BEEF-vdW run on orthorhombic Zn6CoIr (space group Pmm2), substitutional Mg on the Zn site (site 1 of 4), 1/24 substitution finished: density of states N(E) averaged over approximately EF ± 0.4 eV = 0.441 states/eV per atom
PBEsol run on tetragonal AgAu2 (space group I41/amd), neutral antisite Ag on the Au sublattice (next to 4 Ag and 8 Au), 24 atoms per supercell (remark: doubtful) finished: density of states N(E) averaged over approximately EF ± 0.4 eV = 0.309 states/eV per atom
HSE06 run on monoclinic ordered Ba0.5Sr1.5Cu (space group C2/m), substitutional Pd on the Cu site (site 2 of 2), 1/12 substitution finished: density of states N(E) averaged over approximately EF ± 0.4 eV = 0.710 states/eV per atom
EV93 run on Be17Hf2 (space group R-3m), neutral Hf vacancy, 38-atom cell finished: density of states N(E) averaged over approximately EF ± 0.4 eV = 0.181 states/eV per atom
HSE06 run on tetragonal Al2Rh3Mo (space group P4/mmm), substitutional Cu on the Rh site (13-fold site), 1/12 substitution finished: density of states N(E) averaged over approximately EF ± 0.4 eV = 0.303 states/eV per atom
r2SCAN run on ZrMo2VS8 (space group Imm2), W substituting for Mo, 1 in 4 finished: density of states N(E) averaged over approximately EF ± 0.4 eV = 0.184 states/eV per atom, spin polarization near the Fermi level = 61.20 %, total magnetization of the cell = 2.291 Bohr magnetons, highest spin moment of any atom = 1.004 Bohr magnetons
r2SCAN+D3(BJ)+SOC run on hexagonal CuRhMg2Ba4 (space group P-6m2), neutral antisite Rh on the Mg sublattice (next to 3 Cu), 32 atoms per supercell finished: density of states N(E) averaged over approximately EF ± 0.4 eV = 0.757 states/eV per atom
r2SCAN+rVV10 run on tetragonal Ga3Zn4AgSr2 (space group P-4m2), neutral Zn self-interstitial, 30 atoms per supercell finished: density of states N(E) averaged over approximately EF ± 0.4 eV = 0.384 states/eV per atom
LDA run on orthorhombic OsOCl2 (space group Immm), substitutional F on the O site, 1/9 substitution (remark: doubtful) finished: density of states N(E) averaged over approximately EF ± 0.4 eV = 0.259 states/eV per atom
PBEsol run on Hf2ZrNi (space group P4/mmm), Y substituting for Hf, 1 in 16 finished: density of states N(E) averaged over approximately EF ± 0.4 eV = 0.925 states/eV per atom
r2SCAN run on tetragonal NbTi2HfN4 (space group P4mm), neutral Ti vacancy (site 1 of 2), 32 atoms per supercell finished: density of states N(E) averaged over approximately EF ± 0.4 eV = 0.377 states/eV per atom
vdW-DF run on hexagonal IrMg3Ca2 (space group P63/mmc) finished: density of states N(E) averaged over approximately EF ± 0.4 eV = 0.577 states/eV per atom
r2SCAN run on trigonal GaCo3Mn2 (space group P-3m1) finished: density of states N(E) averaged over approximately EF ± 0.4 eV = 0.803 states/eV per atom, spin polarization near the Fermi level = 24.56 %, highest spin moment of any atom = 3.087 Bohr magnetons
LDA run on tetragonal Cu4RbSe3 (space group P4/mmm), substitutional Cd on the Cu site, 1/16 substitution finished: density of states N(E) averaged over approximately EF ± 0.4 eV = 0.393 states/eV per atom
LDA run on orthorhombic Co2NiGe2 (space group Pmma), substitutional In on the Ge site (9-fold site), 1/12 substitution finished: density of states N(E) averaged over approximately EF ± 0.4 eV = 0.780 states/eV per atom
PBEsol run on tetragonal Ir9HfSc2 (space group P4/mmm), neutral antisite Ir on the Sc sublattice, 24 atoms per supercell finished: density of states N(E) averaged over approximately EF ± 0.4 eV = 0.763 states/eV per atom
HSE06 run on tetragonal Ni4TiMg3 (space group P4/mmm), substitutional Fe on the Ni site (9-fold site), 1/16 substitution finished: density of states N(E) averaged over approximately EF ± 0.4 eV = 0.395 states/eV per atom
r2SCAN+SOC run on Au2Zn2In (space group I4/mmm) finished: density of states N(E) averaged over approximately EF ± 0.4 eV = 0.315 states/eV per atom
LDA run on monoclinic AlCu4PtCo (space group Pm) finished: density of states N(E) averaged over approximately EF ± 0.4 eV = 0.620 states/eV per atom, spin polarization near the Fermi level = -34.26 %, highest spin moment of any atom = 1.486 Bohr magnetons
PBEsol run on Cd5Sn3Se8 (space group R-3m), neutral Cd vacancy (site 2 of 3), 32-atom cell finished: density of states N(E) averaged over approximately EF ± 0.4 eV = 0.213 states/eV per atom
HSE06 run on monoclinic Pt3Si finished: density of states N(E) averaged over approximately EF ± 0.4 eV = 0.195 states/eV per atom
HSE06 run on cubic In2Sr6NF (space group Fm-3m) (remark: doubtful) finished: density of states N(E) averaged over approximately EF ± 0.4 eV = 0.522 states/eV per atom
MS1 run on orthorhombic Y3Si4 (space group Cmcm), neutral interstitial Ne atom, 28 atoms per supercell finished: density of states N(E) averaged over approximately EF ± 0.4 eV = 0.347 states/eV per atom
r2SCAN+SOC run on tetragonal AlHf4P (space group I422), substitutional Zr on the Hf site, 1/16 substitution finished: density of states N(E) averaged over approximately EF ± 0.4 eV = 0.430 states/eV per atom